Calculated properties

InAlP2:Be (P-4m2, 12.5% of Al sites, [Be] = 1.4×10²¹ cm⁻³), ordered alloy, periodically repeated neutral dopants, lattice constants fixed at the undoped r2SCAN values, no SOC by r²SCAN (remark: the same calculation in HSE06 missed its lab check) → computed change in the band gap on doping (between the host-like band edges) -0.007 eV
aqueous-phase scission of the Si-C linkage by NH2O⁻ in the Si(OSiH3)2(OH)-CH3 cluster representing an organosilicate low-κ dielectric, 1 M etchant, 3 more waters treated explicitly, associative channel, distinct from the lowest-lying path found by ωB97M-V/C-PCM//B3LYP-D4 (remark: this method missed its lab check) → Gibbs energy barrier at 25 °C (largest rise from the reactants or any minimum reached first) 148.9 kJ/mol
the aqueous cleavage of the Si-N bond of Si(NH2)2(OH)-NH2 (a cluster model of silicon nitride) by H2F3⁻, 3 further explicit waters, etchant at 1 mol/L, an alternative to the lowest path found, associative path by PBE0-D3(BJ)/SMD//B3LYP-D4 (remark: this method missed its lab check; ωB97M-V's Si-N barriers are far below those from measured etch rates) → Gibbs energy barrier at 25 °C (largest rise from the reactants or any minimum reached first) 31.9 kJ/mol
MgZnO2 (Pmc21), Fe on Zn's site, an ordered alloy, in the growth that favours it most, with chemical potentials relative to the elements of 0 eV for Fe and -0.4 eV for Zn by r2SCAN with HSE06 band edges (remark: the host itself is unstable; the chemical potentials are unsure; not checked against measurements) → formation energy with Fermi level at valence band top (charge +1) -2.66 eV, formation energy with Fermi level at valence band top (charge 0) 0.59 eV, formation energy with Fermi level in mid gap -0.72 eV
hydroxyl-terminated monoclinic HfO2(-111) (2.3 terminal + 2.3 bridging OH per nm²), ordered monolayer of the silanetriol C10H7F17O3Si (O-H* + R-Si(OH)3 → O-Si(OH)2R* + H2O, R = 1H,1H,2H,2H-perfluorodecyl), 2.29 molecules per square nanometre, with 1 in the computational cell by optB88-vdW on rev-vdW-DF2 geometries (remark: not checked against measurements; the silanes aren't cross-linked; protons moved, so the layer isn't quite the equation's product; includes a rearrangement of the surface) → reaction energy per molecule (from the uncoated surface and the gas, negative if favourable) -2.59 eV
Si(100)-(2×1), with one H on each dimer atom, surface Si atom (bonded to 3 Si, and to Ni of the adsorbate; 1.3 Å below the adsorbate-free surface's top heavy atom; one of 2 alike) beside the adsorbed product of the step Si-H* + NiCp2 → Si-Ni(C5H5)* + CpH, coverage 0.85 per nm² by PBEsol ΔSCF on r2SCAN+rVV10 geometries (remark: its lab check passed, but had no case like this; the product may have lower forms) → core-level Si 2p3/2 binding energy (from the vacuum level of the adsorbate-free surface, calibrated to one measured line) 104.02 eV, core-level Si 2p3/2 binding-energy shift (relative to the substrate's own line) 0.03 eV
NiSi (Pnma), Ir diffusing by the vacancy mechanism, Ni-site species + V_Ni pair, cell setting b < a < c, chemical-potential range cut off by elemental precipitation or spontaneous vacancies, stability against other compounds not imposed by optB86b-vdW on r2SCAN geometries (remark: the same calculation in r2SCAN missed its lab check; diffusion in real samples may be far faster) → activation energy of diffusion with equilibrium vacancies (Ni-rich) 4.63 eV, activation energy of diffusion with equilibrium vacancies (Si-rich) 3.65 eV
the reaction AlH(CH3)2I* → AlH(CH3)I* + CH3* on Al/Cu-terminated θ-CuAl2(101) by r2SCAN+rVV10//rev-vdW-DF2 (remark: this method puts whole depositions too far uphill; a bond is so stretched that an adsorbate may be little more than its pieces) → reaction energy (each species adsorbed separately) 0.03 eV
hydroxylated α-Al2O3(0001) with 15.3 bridging OH per nm², reaction O-H* + (O)2Ta(NtBu)(NEt2)* → (O)3Ta(NtBu)* + HNEt2 (later ligand exchange; following O-H* + Ta(NtBu)(NEt2)3 → O-Ta(NtBu)(NEt2)2* + HNEt2 and then O-H* + O-Ta(NtBu)(NEt2)2* → (O)2Ta(NtBu)(NEt2)* + HNEt2; the grafted Ta is bonded to two O and one OH of the surface), 1.37 nm² surface cell by HSE06-D3(BJ)//r2SCAN+rVV10 → computed gap of the thin slab with its surface states (before the step) 4.52 eV, highest occupied level of the slab (before the step, relative to vacuum) -5.34 eV, lowest unoccupied level of the slab (before the step, relative to vacuum) -0.81 eV, computed gap of the thin slab with its surface states (at the transition state) 4.81 eV, computed gap of the thin slab with its surface states (after the step, with any gaseous product gone) 4.58 eV, highest occupied level of the slab (after the step, with any gaseous product gone, relative to vacuum) -5.67 eV
interstitial W in amorphous HfAl2O5, charge 0 e, most stable site in each amorphous cell, cell-averaged by HSE06 on r2SCAN geometries (remark: not checked against measurements; a learned potential made the glass; the glass settled further in some cells) → solution energy (against a free W atom) -2.54 eV
a-InGaZnO (In:Ga:Zn = 2:1:2), O atom (bonded to 3 In and 1 Ga; 2.37 Å from the defect) at an O vacancy holding one H (charge -1; as H on metal; the missing O was bonded to 2 In and 1 Ga; nearest metals Ga at 1.6 Å, In at 1.6 Å, In at 2.8 Å, Ga at 3.2 Å and Zn at 3.5 Å) by HSE06 on r2SCAN geometries (remark: such values missed their lab check; a learned potential made the glass; it may ionize in a larger cell; metals trap two of the electrons, and in HSE06 such forms are almost never as stable as charge +1) → quadrupole coupling C_Q of ¹⁷O -1.29 MHz
hydroxylated wurtzite ZnO(10-10) with 3.0 on-top OH, 3.0 μ-OH and 3.0 H2O per square nanometre, O atom (in C2H3O2; bonded to C, and to Zn of the surface) of reacted acetic acid (split into C2H3O2 (on Zn) and H (on O)), surface coverage 0.75 nm⁻² by r2SCAN ΔSCF on r2SCAN+rVV10 geometries (remark: other products may be lower) → core-level O 1s binding energy (from the vacuum level of the adsorbate-free surface, calibrated to one measured line) 536.31 eV, core-level O 1s binding-energy shift (relative to the substrate's own line) 1.36 eV, initial-state part of the O 1s shift (relative to the substrate's own line) 0.11 eV, final-state (screening) part of the O 1s shift (relative to the substrate's own line) 1.25 eV
Al-terminated Al3Ti(110) with subsurface interstitial Si, 1.4 Si/nm², most stable site at a depth of 2.15–5 Å by rev-vdW-DF2 (remark: this method missed its lab check on pure metals; metastable, as a structure with a displaced host atom lies over 1 eV lower; reference state: metastable, as a structure with a displaced host atom lies lower) → energy relative to Si on the surface 1.39 eV
reaction Cu(hfac)(vtms)(g) + 4 O2(g) + 5/3 NH3(g) → Cu(s) + vtms(g) + 5 CO2(g) + 5/6 N2(g) + 6 HF(g), hfac: hexafluoroacetylacetonate, vtms: vinyltrimethylsilane, SiC5H12 by optB88-vdW//rev-vdW-DF2 (remark: this method missed its lab check, putting depositions too far uphill) → electronic reaction energy -17.90 eV, reaction free energy with each gas at 1 bar (200 °C) -22.42 eV, reaction free energy with each gas at 1 bar (300 °C) -23.31 eV, reaction free energy with each gas at 1 bar (400 °C) -24.20 eV
clean β-Si3N4(0001) surface, surface N atom (bonded to 2 Si, and to C of the adsorbate; 0.2 Å below the adsorbate-free surface's top heavy atom) beside reacted hexafluorobutadiene (split into C2F3 (on N and Si), C2F2 (on N and Si) and F (on Si)), surface coverage 0.67 nm⁻² by PBEsol ΔSCF on r2SCAN+rVV10 geometries (remark: its lab check passed, but had no case like this; the surface is metastable, as it has a lower form; other products may be lower; less sure, as electrons probably drifted into a level that the hole pulls down) → core-level N 1s binding energy (from the vacuum level of the adsorbate-free surface, calibrated to one measured line) 405.30 eV, core-level N 1s binding-energy shift (relative to the substrate's own line) 2.49 eV
bare Al(111) surface, C atom (in C5H5Co; bonded to H, 2 C and Co; one of 5 alike) of the adsorbed product of the step CoCp2 → Co(C5H5)* + C5H5*, surface coverage 0.91 nm⁻² by r2SCAN+rVV10 (remark: the product may have lower forms) → bond length C-H 1.08 Å, shortest bond length C-C 1.42 Å, longest bond length C-C 1.43 Å, bond length C-Co 2.08 Å, height above the adsorbate-free surface's top heavy atom 3.1 Å